When Ag2ZnSiS4 (Pc) (ε_[010] = +1.5%, uniaxial) is calculated with r²SCAN, the average volume per atom is 21 A^3/atom.